Simulation summary

- CsNa₂SbSe₃S in Cm, no. 8: DFT-LDA (remark: doubtful: it includes the strain energy of another functional's geometry) enthalpy of mixing ΔH_mix from the I4̄2m end members CsNa₂SbSe₄ and CsNa₂SbS₄ 0.563 meV/atom